Calculated properties

PBEsol predicts that germylpotassium (space group P2$_{1}$/m, no. 11) has a heat of formation of -0.15 eV per atom.
optB86b-vdW predicts that Ta$_{3}$NbW$_{2}$C$_{3}$ (space group P3m1, no. 156) has a heat of formation of -0.44 eV per atom.
r2SCAN predicts that AgPt2Ga (space group I4/mmm) has a heat of formation of -0.34 eV per atom.
HSE06 gives Zr$_{3}$MoSi$_{2}$Ge$_{2}$ (space group Pmm2, no. 25) a heat of formation of -0.44 eV per atom.
HSE06 predicts that Cu$_{2}$NiZrO$_{4}$ (space group P2/m, no. 10) has a heat of formation of -1.85 eV per atom.
PET-MAD-S 1.6 (machine-learned potential) predicts that SrBeSi$_{2}$As$_{4}$ (space group I-4, no. 82) has a heat of formation of -0.24 eV per atom.
PET-OMat-S (machine-learned potential) predicts that Na2Au2Se3S (space group Amm2) has a heat of formation of -0.48 eV per atom.
PBEsol gives IrIn$_{2}$ (space group P4/mmm, no. 123) a heat of formation of -0.10 eV per atom.